r²SCAN ΔSCF on r²SCAN+rVV10 geometries run on aminated monoclinic HfO2(001), with 3.8 bridging NH2 and 3.8 bridging OH per nm², surface Hf atom (bonded to 6 O; 1.7 Å below the adsorbate-free surface's top heavy atom) beside reacted Hf(NMe2)4 (turned into C8H25HfN4 (with H from the slab, on N and O)), coverage 0.95 per nm² (remark: its lab check passed, but had no case like this; the surface is metastable, as it has a lower form; other products may be lower; less sure for a transition metal in a compound) finished: E_B(Hf 4f7/2) − E_B(substrate Hf 4f7/2) = -0.44 eV, ΔBE_initial(Hf 4f7/2) vs. substrate peak = -0.54 eV, screening component of the substrate-referenced hafnium 4f7/2 binding-energy shift = 0.10 eV
rev-vdW-DF2//r²SCAN+rVV10 run on amorphous SiO2 with 4.1 OH per nm², reaction (O)2Zr(C5H5)(NMe2)* + H2O → (O)2Zr(C5H5)(OH)* + HNMe2 (co-reactant's ligand exchange; following O-H* + ZrCp(NMe2)3 → O-Zr(C5H5)(NMe2)2* + HNMe2 and then O-H* + O-Zr(C5H5)(NMe2)2* → (O)2Zr(C5H5)(NMe2)* + HNMe2; the grafted Zr is bonded to two O of the surface), 1.45 nm² cell (remark: r2SCAN+rVV10 missed its lab check on barriers; a higher saddle may lie on the way; one patch of a glass that a learned potential made; the reference surface relaxed to a lower form) finished: ΔE‡ relative to the adsorbed reactants = 0.62 eV, relative energy of the TS (separated reactants = 0) = -0.05 eV, E(TS) − E(adsorbed products) = 0.88 eV, effective activation barrier E_eff (maximum height of any state above any preceding state, desorption included) = 0.65 eV